harmonic transition-state theory on rev-vdW-DF2 predicts that the reaction Rh(cod)(Cp)* → Rh(cyclo[CH2CH2CHCHCH2CHCHCH])(Cp)* + H* on Rh(211) precovered with 7.9 O per nm² (1.78 nm² cell, cod: 1,5-cyclooctadiene) (remark: this method missed its lab check on clean surfaces' barriers; the surface itself rearranges; the layer rearranges into a higher form than its reference, and a lower one may exist; an adsorbate's ring lies on the surface, and has nearly left its metal; the barrier may be too high, as the path starts above the reactants' lowest state; may be too fast, as any rise to the separated fragments isn't counted) has a log10 of the forward rate constant in s⁻¹ (200 °C) of 3.8, a log10 of the forward rate constant in s⁻¹ (300 °C) of 5.3 and a log10 of the forward rate constant in s⁻¹ (400 °C) of 6.4.

harmonic transition-state theory on r2SCAN+rVV10//rev-vdW-DF2 predicts that Mo(PF<sub>3</sub>)<sub>6</sub>* → Mo(PF<sub>3</sub>)<sub>5</sub>* + PF<sub>3</sub>* on NH/Mo(110) (NH precoverage = 6.8 nm⁻²) (supercell area of 1.75 nm²) (remark: the same calculation in rev-vdW-DF2 missed its lab check on clean surfaces' barriers; only an estimate, as no saddle converged; may be too fast, as any rise to the separated fragments isn't counted) has a log10 of the forward rate constant in s⁻¹ (200 °C) of 1.2, a log10 of the forward rate constant in s⁻¹ (300 °C) of 3.2, a log10 of the forward rate constant in s⁻¹ (400 °C) of 4.7 and a log10 of the reaction probability per collision from the gas (300 °C, if the layer doesn't block it) of -8.7.

harmonic transition-state theory on RPBE//rev-vdW-DF2 gives the reaction Ru(C6H6)(chd)* → Ru(C6H6)* + chd* on Ru(0001) precovered with 7.5 CO per nm² (1.59 nm² cell, chd: 1,3-cyclohexadiene) (remark: the barrier may be too high, as the path starts above the reactants' lowest state; the path may rise further; only an estimate, as no saddle converged; may be too fast, as any rise to the separated fragments isn't counted; the reactant is unbound in this method, so this means little) a log10 of the forward rate constant in s⁻¹ (200 °C) of -15.4, a log10 of the forward rate constant in s⁻¹ (300 °C) of -10.4 and a log10 of the forward rate constant in s⁻¹ (400 °C) of -7.0.

harmonic transition-state theory on rev-vdW-DF2 predicts that surface dissociation AlH<sub>3</sub>(N(CH<sub>3</sub>)<sub>3</sub>)* → AlH<sub>3</sub>* + N(CH<sub>3</sub>)<sub>3</sub>* on RuAl(110) with Al/Ru termination (remark: this method missed its lab check on barriers; it probably has a faster way to split) has a log10 of the forward rate constant in s⁻¹ (200 °C) of 6.9, a log10 of the forward rate constant in s⁻¹ (300 °C) of 8.1, a log10 of the forward rate constant in s⁻¹ (400 °C) of 9.0, a log10 of the backward rate constant in s⁻¹ (300 °C, per site at unit coverages) of 8.7 and a log10 of the reaction probability per collision from the gas (300 °C) of 0.0.